{"compound": "YIrH5", "space_group": "Immm", "method": "r2SCAN", "intensity reflection coefficient at 450 nm [%]": 21, "intensity reflection coefficient at 550 nm [%]": 34, "intensity reflection coefficient at 633 nm [%]": 39, "intensity reflection coefficient at 650 nm [%]": 39}
{"compound": "Ti5CN4", "space_group": "Immm, No. 71", "method": "r2SCAN", "intensity reflection coefficient at 450 nm [%]": 25, "intensity reflection coefficient at 550 nm [%]": 24, "intensity reflection coefficient at 633 nm [%]": 63, "intensity reflection coefficient at 650 nm [%]": 69}
{"compound": "Zn6Ga", "space_group": "R-3", "method": "r2SCAN", "intensity reflection coefficient at 450 nm [%]": 85, "intensity reflection coefficient at 550 nm [%]": 82, "intensity reflection coefficient at 633 nm [%]": 79, "intensity reflection coefficient at 650 nm [%]": 79}
{"compound": "PtTeCl", "space_group": "P42/mmc, No. 131", "method": "r2SCAN+rVV10", "intensity reflection coefficient at 450 nm [%]": 47, "intensity reflection coefficient at 550 nm [%]": 52, "intensity reflection coefficient at 633 nm [%]": 51, "intensity reflection coefficient at 650 nm [%]": 51}